When Pt₃Mo (I4/mmm, tetragonal) is calculated with SevenNet-0 (machine-learned potential), the formation energy is -0.33 eV per atom.
When Ir₃Mg (Imm2, orthorhombic) (at 12 GPa) is calculated with PBEsol, the DOS near EF (about ±0.2 eV) is 0.435 states/eV per atom and the average electron speed at the Fermi level is 5.857 10⁵ m/s.
We ran r2SCAN on TiMo5 (P2/m) and found that its DOS near EF (about ±0.4 eV) is 0.497 states/eV per atom.
When In₂Pt₃Ti (P4/mmm, tetragonal) is calculated with PBEsol, the basal-plane resistivity scaling figure of merit (ρ0λ) is 12.77 10⁻¹⁶ Ω m², the ρ0λ along c is 58.54 10⁻¹⁶ Ω m² and the polycrystalline Poisson's ratio ν (Hill average) is 0.403.